DFT results

| Compound | System | Method | Remark | Energy relative to 0.5 perovskite CaTiO3 + 0.5 perovskite SrHfO3 [meV per formula unit] |
|---|---|---|---|---|
| perovskite CaTiO3 with 4 Sr for Ca and 4 Hf for Ti in 8 formula units | one quasi-random cell, stress-free | PBEsol | not checked against measurements; the perovskite cell's tilts and polarity may come from its cation order | 112.6 |